Task: estimate the PBEsol on HSE06 geometries result for F(O)–N(O) in wurtzite zinc oxide (#186) (charge +1, spin 1/2, about Cs symmetry, nucleus: O with 4 Zn at 1.97 to 1.99 Å, 3.16 Å from the atom with the most spin, mean of 2 alike).
Answer: a_iso(¹⁷O) -8.34 MHz, anisotropic part b of the ¹⁷O hyperfine interaction (A∥ = a_iso + 2b) -9.46 MHz, ¹⁷O quadrupole coupling constant -0.88 MHz and N↑ − N↓ in the atom's Voronoi cell 0.057 electrons

Q: What does r2SCAN on HSE06 geometries give for O(i)–O(i) in quartz (silica) (#154) (charge 0, spin 1, about C1 symmetry, nucleus: O with 1 O at 1.20 Å, part of the defect, 1.2 Å from the atom with the most spin) (remark: in a test radical the isotropic part was over 25% off the all-electron value)?
A: The a_iso(¹⁷O) is -49.5 MHz and the anisotropic part b of the ¹⁷O hyperfine interaction (A∥ = a_iso + 2b) is 43.6 MHz.

Task: estimate the PBEsol on HSE06 geometries result for an As(O) center in monoclinic hafnium oxide (charge 0, spin 1/2, on the O site with 3 Hf at a mean 2.08 Å, about C1 symmetry, nucleus: O with 4 Hf at 2.16 to 2.24 Å, 2.79 Å from the atom with the most spin) (remark: this charge is never the stable one).
Answer: a_iso(¹⁷O) -36.9 MHz, anisotropic part b of the ¹⁷O hyperfine interaction (A∥ = a_iso + 2b) -10.1 MHz, ¹⁷O quadrupole coupling constant -0.52 MHz and N↑ − N↓ in the atom's Voronoi cell 0.079 electrons

Q: What does r2SCAN on HSE06 geometries give for P on Al's site in α-Al2O3 (R-3c) (charge -3, spin 1/2, about C1 symmetry, nucleus: O with 4 Al at 1.83 to 2.00 Å, 2.82 Å from the atom with the most spin) (remark: this charge is never the stable one; in a test radical the isotropic part was over 25% off the all-electron value)?
A: The a_iso(¹⁷O) is -59.8 MHz and the anisotropic part b of the ¹⁷O hyperfine interaction (A∥ = a_iso + 2b) is -6.59 MHz.